{"compound": "Mg-Sc-Pd compound Mg2ScPd3", "space_group": "P4/mmm, #123", "method": "DFT (r2SCAN)", "intrinsic resistivity at 300 K [μΩ·cm]": 7.6}
{"compound": "zirconium palladium germanide (ZrPdGe)", "space_group": "P-6m2, #187", "method": "PET-OMat-S (machine-learned potential)", "B_0 [GPa]": 141}
{"compound": "Al2AsSb", "space_group": "P3m1, #156", "method": "PBEsol+D3", "remark": "doubtful: it includes the strain energy of another functional's geometry", "formation energy per atom [eV/atom]": -0.23}
{"compound": "BaSrGe4P4", "space_group": "P2/m, #10", "method": "vdW-DF3-opt1", "atomic volume [Å3/atom]": 22.6}